DFT results

Measurements on unstrained Nb (Im-3m) find a density of 8.6 g/cm³ (wire). With r²SCAN, we obtain for Nb (space group Im-3m) (-0.8% biaxial strain in the (110) plane) a density ρ of 8.607 g/cm³, an avg. NN distance r<sub>NN</sub> of 2.836 Å, a minimum first-shell coordination distance d<sub>min</sub> of Nb of 2.836 Å, a maximum first-shell Nb–neighbour separation r<sub>max</sub> of 2.875 Å and an out-of-plane strain ε<sub>⊥</sub> for the (110) orientation of 1.236 %.
With r²SCAN, we obtain for LaPt4NiGa2 (space group R-3m) a density ρ of 13.41 g/cm³, an avg. NN distance r<sub>NN</sub> of 2.617 Å, an a-axis lattice constant of 4.247 Å, a length of lattice vector c of 26.59 Å and a mean Ni-site bond distance (CN = 8) of 2.573 Å.
With r²SCAN, we obtain for SnCd2STe2 (space group Imm2) a density ρ of 6.488 g/cm³, an avg. NN distance r<sub>NN</sub> of 2.874 Å, an a-axis lattice constant of 4.208 Å, a b-axis lattice constant of 6.104 Å, a length of lattice vector c of 12.57 Å and a mean Cd-site bond distance (CN = 6) of 2.988 Å.
With PBEsol, we obtain for Al1 Cu1 Zr1 (space group P-62m) a density ρ of 6.212 g/cm³, an avg. NN distance r<sub>NN</sub> of 2.584 Å, an a-axis lattice constant of 6.543 Å, a length of lattice vector c of 3.931 Å and a mean Cu-site bond distance (CN = 9) of 2.662 Å.
With r²SCAN, we obtain for Ca1 S3 Sr1 Zn1 (space group Cmcm) a density ρ of 3.425 g/cm³, an avg. NN distance r<sub>NN</sub> of 2.535 Å, an a-axis lattice constant of 3.978 Å, a b-axis lattice constant of 13.16 Å, a length of lattice vector c of 10.72 Å and a mean Sr-site bond distance (CN = 6) of 3.064 Å.
With r²SCAN, we obtain for Y2OsPt3Si4 (space group P-4m2) a density ρ of 10.47 g/cm³, an avg. NN distance r<sub>NN</sub> of 2.564 Å, an a-axis lattice constant of 4.127 Å, a length of lattice vector c of 9.924 Å and a mean Os-site bond distance (CN = 4) of 2.434 Å.
With PBEsol, we obtain for Ni2 Pt7 (space group P-31m) (spins alternating (11-20) planes) a density ρ of 19.33 g/cm³ and an avg. NN distance r<sub>NN</sub> of 2.648 Å.
Calculations on Al2 Cu2 Ru1 (space group I4/mmm) with PBEsol yield a density ρ of 7.398 g/cm³, an avg. NN distance r<sub>NN</sub> of 2.535 Å, an a-axis lattice constant of 3.007 Å, a length of lattice vector c of 14.00 Å and a mean Ru-site bond distance (CN = 14) of 2.721 Å.
With PBEsol, we obtain for Hg1 Pt4 Zn3 Zr8 (space group Immm) a density ρ of 10.93 g/cm³, an avg. NN distance r<sub>NN</sub> of 2.870 Å, an a-axis lattice constant of 6.108 Å, a b-axis lattice constant of 7.955 Å, a length of lattice vector c of 11.92 Å and a mean Pt-site bond distance (CN = 12) of 2.951 Å.
With r²SCAN, we obtain for Ag2 Cd1 S1 Se3 Ti1 (space group Amm2) a density ρ of 5.182 g/cm³, an avg. NN distance r<sub>NN</sub> of 2.444 Å, an a-axis lattice constant of 8.286 Å, a b-axis lattice constant of 8.115 Å, a length of lattice vector c of 12.29 Å and a mean Ti-site bond distance (CN = 4) of 2.407 Å.
With r2SCAN+D3(BJ), we obtain for C<sub>12</sub>H<sub>4</sub>Sb<sub>2</sub>Se<sub>2</sub> (space group P-1) a density ρ of 3.315 g/cm³, an avg. NN distance r<sub>NN</sub> of 1.390 Å, an a-axis lattice constant of 3.442 Å, a b-axis lattice constant of 9.511 Å, a length of lattice vector c of 17.55 Å and an average distance from the Sb site to the atoms in its nearest-neighbour shell of 2.085 Å.
With r²SCAN, we obtain for Ni1 O3 Sc1 (space group R3c) a density ρ of 4.963 g/cm³, an avg. NN distance r<sub>NN</sub> of 1.966 Å, an a-axis lattice constant of 5.120 Å, a length of lattice vector c of 13.41 Å and a mean Sc-site bond distance (CN = 6) of 2.124 Å.
Calculations on Ag2CuAu3 (space group P3m1) with r²SCAN yield a density ρ of 14.47 g/cm³, an a-axis lattice constant of 2.876 Å, a length of lattice vector c of 13.94 Å and an average distance from the Au site to the atoms in its nearest-neighbour shell of 2.885 Å.
With PBEsol, we obtain for Al4 Ni5 Ru1 (space group P3m1) a density ρ of 6.640 g/cm³, an avg. NN distance r<sub>NN</sub> of 2.481 Å, an a-axis lattice constant of 2.671 Å, a length of lattice vector c of 20.34 Å and a mean Al-site bond distance (CN = 12) of 2.680 Å.
In experiments on NbTe2 (C2/m), the density is 7.62 g/cm³. With r2SCAN+D3(BJ), we obtain for 2H-NbTe<sub>2</sub> (space group P6<sub>3</sub>/mmc) a density ρ of 7.085 g/cm³, an avg. NN distance r<sub>NN</sub> of 2.797 Å, an a-axis lattice constant of 3.681 Å, a length of lattice vector c of 13.91 Å and a mean Nb-site bond distance (CN = 6) of 2.797 Å.
With r²SCAN, we obtain for Ag1 Hg2 In1 S2 Se2 (space group Pc) a density ρ of 6.499 g/cm³, an avg. NN distance r<sub>NN</sub> of 2.543 Å, an a-axis lattice constant of 7.280 Å, a b-axis lattice constant of 8.537 Å, a length of lattice vector c of 8.546 Å and a ∠(a, c) of the conventional cell of 125.5 deg.
With r²SCAN, we obtain for Mn3 Mo1 Se4 (space group P-43m) (remark: doubtful) a density ρ of 4.893 g/cm³, an avg. NN distance r<sub>NN</sub> of 2.516 Å, an a-axis lattice constant of 5.806 Å and a mean Se-site bond distance (CN = 4) of 2.517 Å.
With HSE06+D3, we obtain for C1 Cl1 N1 (space group I4mm) a density ρ of 1.378 g/cm³, an avg. NN distance r<sub>NN</sub> of 1.306 Å, an a-axis lattice constant of 5.118 Å, a length of lattice vector c of 5.654 Å and an average distance from the Cl site to the atoms in its nearest-neighbour shell of 1.605 Å.
Calculations on Co1 Fe3 Ni1 Pt1 (space group P4mm) with PBEsol yield a density ρ of 11.21 g/cm³, an avg. NN distance r<sub>NN</sub> of 2.456 Å, an a-axis lattice constant of 2.969 Å, a length of lattice vector c of 8.065 Å and a mean Pt-site bond distance (CN = 14) of 2.736 Å.
With r²SCAN, we obtain for Sr2LiPd4Sb3 (space group P-4m2) a density ρ of 7.210 g/cm³, an avg. NN distance r<sub>NN</sub> of 2.804 Å, an a-axis lattice constant of 4.583 Å, a length of lattice vector c of 10.67 Å and a mean Li-site bond distance (CN = 4) of 2.648 Å.
Calculations on Be1 Cd2 Se1 Te2 (space group Imm2) with HSE06 yield a density ρ of 5.566 g/cm³, an avg. NN distance r<sub>NN</sub> of 2.496 Å, an a-axis lattice constant of 4.228 Å, a b-axis lattice constant of 13.02 Å, a length of lattice vector c of 6.156 Å and a mean Cd-site bond distance (CN = 4) of 2.775 Å.
With PBEsol, we obtain for Eu2H3F (space group P-3m1) a density ρ of 7.379 g/cm³, an avg. NN distance r<sub>NN</sub> of 2.360 Å, an a-axis lattice constant of 3.869 Å, a length of lattice vector c of 5.659 Å and a mean F-site bond distance (CN = 14) of 2.777 Å.
Experimentally, Cd1 S1 (phase not stated) has a density of 4.82 g/cm³ (single crystal, hexagonal, class 6mm). Calculations on Cd1 S1 (space group P6<sub>3</sub>mc) (started as P63mc) with PBEsol yield a density ρ of 4.835 g/cm³, an avg. NN distance r<sub>NN</sub> of 2.525 Å, an a-axis lattice constant of 4.127 Å, a length of lattice vector c of 13.46 Å and a d<sub>min</sub>(Cd–any atom) of 2.524 Å.
Calculations on Eu2 S1 Te1 (space group P4/mmm) with PBEsol yield a density ρ of 6.813 g/cm³, an avg. NN distance r<sub>NN</sub> of 3.043 Å, an a-axis lattice constant of 4.304 Å, a length of lattice vector c of 6.099 Å and a mean Eu-site bond distance (CN = 6) of 3.045 Å.
With HSE06, we obtain for Hg2Cd3S3Se2 (space group R3m) a density ρ of 6.083 g/cm³, an avg. NN distance r<sub>NN</sub> of 2.584 Å, an a-axis lattice constant of 4.246 Å, a length of lattice vector c of 52.06 Å and a mean Hg-site bond distance (CN = 4) of 2.593 Å.
Calculations on As3 Ca7 O2 (space group I4/mmm) with r²SCAN yield a density ρ of 3.423 g/cm³, an avg. NN distance r<sub>NN</sub> of 2.549 Å, an a-axis lattice constant of 4.602 Å, a length of lattice vector c of 24.61 Å and an average distance from the As site to the atoms in its nearest-neighbour shell of 3.209 Å.
Calculations on TaCrSi3C5 (space group P3m1) with r²SCAN yield a density ρ of 5.527 g/cm³, an avg. NN distance r<sub>NN</sub> of 1.924 Å, an a-axis lattice constant of 3.156 Å, a length of lattice vector c of 13.14 Å and a mean Cr-site bond distance (CN = 4) of 1.964 Å.
With r²SCAN, we obtain for Ni3 P1 Sr4 (space group Pmm2) a density ρ of 4.485 g/cm³, an avg. NN distance r<sub>NN</sub> of 2.631 Å, an a-axis lattice constant of 4.176 Å, a b-axis lattice constant of 4.526 Å, a length of lattice vector c of 10.92 Å and an average distance from the Ni site to the atoms in its nearest-neighbour shell of 2.766 Å.
Calculations on Sn2PN3 (space group P21) with r²SCAN yield a density ρ of 6.378 g/cm³, an avg. NN distance r<sub>NN</sub> of 1.787 Å, an a-axis lattice constant of 5.371 Å, a b-axis lattice constant of 5.424 Å, a length of lattice vector c of 5.550 Å and a ∠(a, c) of the conventional cell of 91.25 deg.
With r²SCAN, we obtain for Cd2SnS3 (space group C2/m) (C2/m order) a density ρ of 5.608 g/cm³, an avg. NN distance r<sub>NN</sub> of 2.724 Å, an a-axis lattice constant of 6.823 Å, a b-axis lattice constant of 11.87 Å, a length of lattice vector c of 6.816 Å and a ∠(a, c) of the conventional cell of 109.3 deg.
Calculations on CaCdZnSi2 (space group I-4m2) with r²SCAN yield a density ρ of 4.601 g/cm³, an avg. NN distance r<sub>NN</sub> of 2.635 Å, an a-axis lattice constant of 4.337 Å, a length of lattice vector c of 10.52 Å and a mean Cd-site bond distance (CN = 4) of 2.617 Å.
Calculations on Cd1 S1 Sn1 (space group P2<sub>1</sub>/m) with PBEsol yield a density ρ of 5.946 g/cm³, an avg. NN distance r<sub>NN</sub> of 2.645 Å, an a-axis lattice constant of 6.243 Å, a b-axis lattice constant of 3.990 Å, a length of lattice vector c of 6.489 Å and a ∠(a, c) of the conventional cell of 114.6 deg.